Calculations on Ca2AgSn8 [P4/mmm, tetragonal] with DFT-r2SCAN yield an absorption cross section per particle volume (C_abs/V) for a small sphere immersed in water, 400 to 700 nm of 11 μm²/μm³ and an absorption cross section per particle volume (C_abs/V) for a small sphere immersed in water, 700 to 1350 nm of 1.9 μm²/μm³. With DFT-r2SCAN, we obtain for Mg5PdCu4 [P4/mmm, tetragonal] an absorption cross section per particle volume (C_abs/V) for a small sphere immersed in water, 400 to 700 nm of 17 μm²/μm³ and an absorption cross section per particle volume (C_abs/V) for a small sphere immersed in water, 700 to 1350 nm of 2.3 μm²/μm³. Calculations on CaLaAu2Zn2 [P-3m1, trigonal] with DFT-r2SCAN yield an absorption cross section per particle volume (C_abs/V) for a small sphere immersed in water, 400 to 700 nm of 27 μm²/μm³ and an absorption cross section per particle volume (C_abs/V) for a small sphere immersed in water, 700 to 1350 nm of 6.1 μm²/μm³. With r2SCAN+rVV10, we obtain for Sr2Pd4AuBi3 [P-4m2] an absorption cross section per particle volume (C_abs/V) for a small sphere immersed in water, 400 to 700 nm of 26 μm²/μm³ and an absorption cross section per particle volume (C_abs/V) for a small sphere immersed in water, 700 to 1350 nm of 8.5 μm²/μm³.